Calculations on an O atom (neighbours Ga at 1.91 Å (which has 4 O), Zn at 2.02 Å (4 O), In at 2.04 Å (5 O), In at 2.41 Å (6 O)) in amorphous InGaZnO4 (defect-free, quenched sample 3, 1 eV broadening, energy scale calibrated to ZnO's measured peak) with LAK with a full core hole on r²SCAN geometries (remark: such values missed their lab check; a learned potential made the glass) yield a photon energy at which the O K-edge absorption cross section first reaches 0.25 Mb of 531.87 eV, an intensity-weighted mean energy of the O K-edge absorption (528–548 eV) of 538.46 eV, a X-ray absorption peak energy Ep (O K edge, 1st of 3 peaks) of 533.6 eV, an O K-edge photoabsorption peak location (no. 2 of 3) of 537.6 eV and an O K-edge photoabsorption peak location (no. 3 of 3) of 539.4 eV.